Calculated properties

Calculations on the (10-10) surface of WTiN2 (space group P-3m1) (9.9 Å film) with PBE yield an E_surf of 1.2 J/m2.

With SevenNet-0 (machine-learned potential), we obtain for the (10-10) surface of Sc2AlN3 (space group P-3m1) (10.8 Å film) an E_surf of 2.5 J/m2.

With r2SCAN, we obtain for the (11-20) surface of NaSnN (space group P63mc) (5.0 Å film) (remark: doubtful: it includes the strain energy of another functional's geometry) an E_surf of 0.9 J/m2.

With r2SCAN, we obtain for the (110) surface of Fe3Co2Pt (space group P4/mmm) (5.9 Å film) (remark: doubtful: it includes the strain energy of another functional's geometry) an E_surf of 2.4 J/m2.

Calculations on the (001) surface of monoclinic HfO2 (7.8-Å-thick slab) with AM05 (remark: doubtful: it includes the strain energy of another functional's geometry) yield an E_surf of 1.5 J/m2.

With r2SCAN, we obtain for the (010) surface of O5Ta2 (space group Cmmm) (13.0-Å-thick slab) an E_surf of 0.8 J/m2.

With LDA, we obtain for the (001) surface of karrooite (MgTi2O5) (space group Cmcm) (15.2 Å film) (remark: doubtful: it includes the strain energy of another functional's geometry) an E_surf of 1.6 J/m2.

With PBE, we obtain for the (100) surface of Au2CuPt3 (space group C2/m) (12.9-Å-thick slab) an E_surf of 1.5 J/m2.

With PET-OMAD-S (machine-learned potential), we obtain for the (100) surface of Ga3As2P (space group I-4m2) (6.0 Å film) an E_surf of 0.7 J/m2.

Calculations on the (110) surface of FK (space group Fm-3m) (20.6-Å-thick slab) with LDA (remark: doubtful: it includes the strain energy of another functional's geometry) yield an E_surf of 0.5 J/m2.

Calculations on the (100) surface of FeB-type HfSi (space group Pnma) (6.8 Å film) with LDA (remark: doubtful: it includes the strain energy of another functional's geometry) yield an E_surf of 2.8 J/m2.

With PBE, we obtain for the (10-10) surface of L11 CuPt (6.3-Å-thick slab) an E_surf of 1.8 J/m2.

Calculations on the (110) surface of FeCo2Ni (space group P4/mmm) (5.2 Å film) with SevenNet-l3i5 (machine-learned potential) yield an E_surf of 2.4 J/m2.

With PBEsol, we obtain for the (11-20) surface of CHfNZr (space group R3m) (8.1-Å-thick slab) an E_surf of 3.3 J/m2.

Calculations on the (010) surface of Sn4GeS3Te2 (space group R3m) (8.3 Å film) with PBEsol yield an E_surf of 0.2 J/m2.

With RPBE, we obtain for the (10-11) surface of BaCd2P2 (space group P-3m1) (6.9-Å-thick slab) (remark: doubtful: it includes the strain energy of another functional's geometry) an E_surf of 0.2 J/m2.

With MACE-MPA-0 (machine-learned potential), we obtain for the (110) surface of ordered W0.5Mo0.5Ge0.5Si1.5 (space group P4mm) (4.6-Å-thick slab) an E_surf of 1.7 J/m2.

Calculations on the (11-20) surface of CoNiSi4 (space group R-3m) (7.6-Å-thick slab) with revPBE (remark: doubtful: it includes the strain energy of another functional's geometry) yield an E_surf of 1.4 J/m2.

Calculations on the (110) surface of ordered Hf0.5Ti0.5GeSi (space group F222) (6.5-Å-thick slab) with PBEsol yield an E_surf of 1.8 J/m2.

Calculations on the (010) surface of CoCuNi (space group Imm2) (5.4-Å-thick slab) with PET-OMat-S (machine-learned potential) yield an E_surf of 2.2 J/m2.

Calculations on the (100) surface of IrO4W (space group P-421m) (9.2-Å-thick slab) with CHGNet 0.3.0 (machine-learned potential) yield an E_surf of 0.9 J/m2.

Calculations on the (0001) surface of Cu3Sn (space group P63/mmc) (6.4 Å film) with r2SCAN yield an E_surf of 1.1 J/m2.

Calculations on the (111) surface of Ag3Pt (space group Pm-3m) (4.6-Å-thick slab) with PW91 (remark: doubtful: it includes the strain energy of another functional's geometry) yield an E_surf of 0.9 J/m2.

With PBEsol, we obtain for the (10-11) surface of trigonal Te (space group P3221) (11.6 Å film) an E_surf of 0.4 J/m2.

With PET-OMat-S (machine-learned potential), we obtain for the (010) surface of Al7Co (space group C2/m) (4.3-Å-thick slab) an E_surf of 1.1 J/m2.

Calculations on the (110) surface of Ta2WRu (space group P4/mmm) (11.2 Å film) with PBEsol yield an E_surf of 3.1 J/m2.

With PET-OMat-S (machine-learned potential), we obtain for the (100) surface of CoNi2Si6 (space group Immm) (5.7 Å film) an E_surf of 1.4 J/m2.

With PET-OMAD-S (machine-learned potential), we obtain for the (11-20) surface of BaCuP (space group P63/mmc) (8.5-Å-thick slab) an E_surf of 0.7 J/m2.

With PET-OMat-S (machine-learned potential), we obtain for the (111) surface of bcc Fe (space group Im-3m) (8.1-Å-thick slab) an E_surf of 2.8 J/m2. When Fe (δ, Im-3m) is measured, the mean surface energy is 2.22 J/m² (high temperature, printed temperature unit doubtful).

With AM05, we obtain for the (110) surface of chalcopyrite MgSiN2 (space group I-42d) (6.5 Å film) (remark: doubtful: it includes the strain energy of another functional's geometry) an E_surf of 2.1 J/m2.

With PET-OMat-S (machine-learned potential), we obtain for the (10-10) surface of AuCuIn2 (space group P-3m1) (14.6-Å-thick slab) an E_surf of 0.6 J/m2.

With LDA, we obtain for the (11-20) surface of wurtzite AlP (15.5-Å-thick slab) (remark: doubtful: it includes the strain energy of another functional's geometry) an E_surf of 1.0 J/m2.